DFT results

yttrium oxide (R-3c) was studied in RPBE (remark: doubtful), where its hole effective mass m<sub>h</sub>* harmonically averaged over directions equals 2.259 mₑ.
Mg<sub>2</sub>NaKAs<sub>2</sub> (P4mm) (ε<sub>biax</sub> = +3% in the (100) plane, all other strains zero) was studied in PBE, where its hole effective mass m<sub>h</sub>* harmonically averaged over directions equals 0.263 mₑ, its strain-induced change in total energy equals 8.687 meV per atom and its ⟨σ<sub>∥</sub>⟩ (tension positive) equals 1.691 GPa.
Within rSCAN, CdTe2 (Pa-3) is found to have a hole effective mass m<sub>h</sub>* harmonically averaged over directions of 0.324 mₑ.
Within PBE, Cd<sub>3</sub>Mg<sub>4</sub>O<sub>7</sub> (R-3m) is found to have a hole effective mass m<sub>h</sub>* harmonically averaged over directions of 1.164 mₑ.
Within PBE, bismuth tantalate (Cmc2<sub>1</sub>) (-0.75% [100] uniaxial strain) is found to have a hole effective mass m<sub>h</sub>* harmonically averaged over directions of 1.472 mₑ, a strain-induced change in total energy of 0.810 meV per atom and a uniaxial stress (tension positive) of -2.314 GPa.
Within PBE, AuLi<sub>4</sub>F<sub>5</sub> (R-3m) is found to have a hole effective mass m<sub>h</sub>* harmonically averaged over directions of 0.887 mₑ.
Within optB88-vdW, Li3NbS4 (P-43m) is found to have a hole effective mass m<sub>h</sub>* harmonically averaged over directions of 2.016 mₑ.
AlGa<sub>2</sub>Sc<sub>3</sub>N<sub>6</sub> (Cm) (P = 8 GPa) was studied in r2SCAN+D3(BJ), where its hole effective mass m<sub>h</sub>* harmonically averaged over directions equals 0.605 mₑ.
Li<sub>2</sub>NaF<sub>3</sub> (P2/m) (biaxial ε<sub>∥</sub> = +0.5%, (010) plane) was studied in PBE (remark: doubtful), where its hole effective mass m<sub>h</sub>* harmonically averaged over directions equals 2.636 mₑ.
Zn<sub>2</sub>SeTe (P3m1) was studied in PBE, where its hole effective mass m<sub>h</sub>* harmonically averaged over directions equals 0.196 mₑ, its G<sub>H</sub> equals 23.44 GPa, its polycrystalline Young's modulus (Hill) equals 60.49 GPa, its c<sub>11</sub> equals 81.09 GPa and its c<sub>12</sub> equals 34.90 GPa.
Within rSCAN, AlYN<sub>2</sub> (P4/mmm) is found to have a hole effective mass m<sub>h</sub>* harmonically averaged over directions of 0.287 mₑ.
Within PBEsol, Zn<sub>5</sub>S<sub>3</sub>SeTe (Imm2) (ε<sub>biax</sub> = -1.5% in the (001) plane, all other strains zero) (remark: doubtful) is found to have a hole effective mass m<sub>h</sub>* harmonically averaged over directions of 0.450 mₑ.
hexagonal boron nitride (P = 1.5 GPa) was studied in GFN1-xTB (tight binding) (remark: doubtful), where its hole effective mass m<sub>h</sub>* harmonically averaged over directions equals 1.183 mₑ.
WMoTe<sub>4</sub> (P-6m2) was studied in LDA (remark: doubtful), where its hole effective mass m<sub>h</sub>* harmonically averaged over directions equals 1.196 mₑ.
Au<sub>3</sub>Y<sub>3</sub>Sb<sub>4</sub> (I-43d) was studied in PBEsol, where its hole effective mass m<sub>h</sub>* harmonically averaged over directions equals 0.955 mₑ.
Within LAK, Al<sub>2</sub>AsSb (R3m) is found to have a hole effective mass m<sub>h</sub>* harmonically averaged over directions of 0.227 mₑ.